DFT results

SrCa3TeS3 (Amm2)
functional: DFT-r2SCAN
hole mass (harmonic mean over directions): 0.470 m_e
highest zone-centre vibration of the computed cell: 262.4 cm⁻¹
energy of mixing from SrCa3S4 and SrCa3Te4 in the Cmmm structure: 65.49 meV/atom

AuAg2Na3F6 (No. 12)
functional: DFT-HSE06
calculated band gap: 3.42 eV

Mo2AuC (R-3m)
functional: DFT-PBEsol
volume: 13.7 Å³ per atom

Sn3Mg4GeAs8 (No. 1)
functional: PET-OMAD-S (machine-learned potential)
shear modulus (Hill average): 20.91 GPa
Young's modulus (Hill average): 54.95 GPa
Poisson's ratio (Hill average): 0.314
longitudinal speed of sound in a polycrystal: 4.209 km/s
transverse speed of sound in a polycrystal: 2.193 km/s
elastic Debye temperature: 244.0 K

SrCaS2 (R-3m), +3% biaxial strain in the (10-10) plane
functional: DFT-r2SCAN
volume: 26.4 Å³ per atom

Mo5Nb2Ta (No. 139)
functional: DFT-r2SCAN
lattice constant a: 4.527 Å
lattice constant c: 12.81 Å
density: 10.71 g/cm³
mean distance to the nearest neighbour: 2.766 Å

Nb2InAlO8 (No. 8)
functional: BEEF-vdW
remark: doubtful: it includes the strain energy of another functional's geometry
energy of mixing from AlNbO4 and InNbO4 in the C2/m structure: 47.34 meV/atom

AlSiCN (No. 156), biaxial ε∥ = -1.5%, (11-20) plane
functional: DFT-PBEsol
remark: without LO-TO splitting
highest zone-center phonon frequency: 814 cm⁻¹

AlGaCuHf (No. 47)
functional: DFT-HSE06
lowest optical phonon at the zone centre (negative if imaginary): 97.13 cm⁻¹

MgCdZn2Se4 (Amm2)
functional: r2SCAN+D3(BJ)
remark: without LO-TO splitting
highest zone-center phonon frequency: 306 cm⁻¹

Ru2La2GeSi (No. 99)
functional: PBEsol+DMFT
largest lasting moment of a d shell in the paramagnet: 0.038 μB
largest instantaneous moment of a d shell: 1.464 μB
mass enhancement of the quasiparticles: 1.046

SnAlSrH (No. 156)
functional: PBEsol+D3(BJ)
volume: 20.5 Å³ per atom